HSE run on F6 Fr1 Ga1 Mn1 [Imma, orthorhombic] finished: theoretical E_gap = 4.46 eV
r2SCAN+rVV10 run on C7H7ClN4O [P-1, triclinic] finished: distance to the convex hull = 379 meV per atom, cohesive energy (E_coh) = 4.72 eV atom⁻¹, ρ_calc = 1.63 g cm⁻³
r2SCAN + spin-orbit coupling run on K2TeS4 [C2/m] finished: valence-band spin splitting = 0.00 meV, valence-band spin-splitting coefficient α = 0.00 eV Å, energy separation of the spin-split conduction bands = 0.00 meV, conduction-band spin-splitting coefficient α = 0.00 eV Å
r2SCAN+rVV10 run on C16H6O10V2 [I4122, tetragonal] finished: effective density of states in the valence band at room temperature = 1.4e+20 per cm³, E(VB) − E(VB−1) in the spin channel of the valence-band maximum = 0.25 eV, energy separation between the spin-up and spin-down valence-band maxima = 1.30 eV